Q: What does HSE06+D3(BJ) give for SiSe2 (P63/mmc) (remark: doubtful: it includes the strain energy of another functional's geometry)?
A: The energy relative to the C2221 structure is 398.2 meV/atom.